First-principles data

At the DFT-PBEsol level, Ba<sub>2</sub>HgSOBr<sub>2</sub> (No. 8) shows a mean electronic relative permittivity of 4.080 and a long-wavelength refractive index (mean over directions) of 2.020.
At the DFT-PBEsol level, RbBaHgAs (No. 216) (remark: doubtful) shows a mean electronic relative permittivity of 18.27 and a long-wavelength refractive index (mean over directions) of 4.274.